| Formula | System | Functional | Remark | Result |
|---|---|---|---|---|
| Ru(0001) (clean surface) | reaction SiMe2(nOct)(NMe2) → C12H28NSi* + H* (by C-H scission; SiMe2(nOct)(NMe2) = (dimethylamino)dimethyl(octyl)silane), 1.57 nm² supercell | RPBE//r²SCAN+rVV10 | r2SCAN+rVV10 missed its lab check on barriers; crowded by its periodic images | transition-state energy relative to the adsorbed state 0.58 eV; transition-state energy referenced to the reactants at infinite separation 1.93 eV |
| Hf(NMe2)4 adsorbed on hydroxylated monoclinic HfO2(001), with 7.6 bridging OH per nm² | coverage 0.95 per nm², reacted: HfC8H25N4 (with H from the surface, on Hf and O) | r²SCAN+rVV10 | not checked against measurements; other products may be lower | E_ads for reactive adsorption from the gas phase (negative if exothermic) -2.95 eV |
| amorphous SiO2 with 4.1 OH per 100 Å² of surface | reaction [C6H4N3]* + MoO2Cl2 → Cl* + [C6H4N3]MoO2Cl at a full inhibitor layer of benzotriazole (bound by benzotriazole + OH* → C6H4N3* + H2O; 2.1 per nm²), 1.45 nm² supercell, gas pressure 10 Pa | transition-state theory on HSE06-D3(BJ)//r²SCAN+rVV10 | not checked against measurements; an unconfirmed saddle; one patch of a glass that a learned potential made; the slab has a lower form; with estimated vibrations | log10[k(400 °C)/s⁻¹] for the adsorbed precursor state reacting 2.3 |
| nitrogen incorporated in place of oxygen in an amorphous InGaZnO4 network quenched at 3 kelvin per picosecond | n-type limit (E_F at the CBM), chemical potentials set by ½N2 and ½O2, original first shell of the O site: Zn at 1.99 Å, In at 2.03 and 2.05 Å | HSE06 | a learned potential made the glass; not checked against measurements, and a related check on crystals missed; one site in one model | energy required to form the defect in charge state +1 5.76 eV; energy required to form the defect in charge state -1 3.80 eV |
| Si(100)-(2×1), with one NH2 and one H on each dimer, and every NH2 on the same side of the row | Mo atom (in ClMoO2; bonded to 2 O and Cl, and to N of the surface) of the adsorbed product of the step N-H* + MoO2Cl2 → N-MoO2Cl* + HCl, coverage 0.85 per nm² | r²SCAN on r²SCAN+rVV10 geometries | the product may have lower forms; less sure, as electrons probably drifted into a level that the hole pulls down | Bader charge on Mo in the core-hole state, including the charge of the hole 2.09 e; screening electrons gained by the adsorbate with the core hole (Bader count, which overstates charge transfer) 0.73 |